compound & functional & remark & log10 of the desorption rate constant in s⁻¹ (200 °C) & log10 of the desorption rate constant in s⁻¹ (300 °C) & log10 of the desorption rate constant in s⁻¹ (400 °C) \\
\hline
Al(EtCp)Cl2 adsorbed on Al-terminated NiAl(100) & detailed balance with unit sticking on r2SCAN+rVV10//rev-vdW-DF2 & the same calculation in rev-vdW-DF2 missed its lab check on binding energies; an adsorbate's ring lies on the surface, and has nearly left its metal & -19.1 & -12.5 & -8.0 \\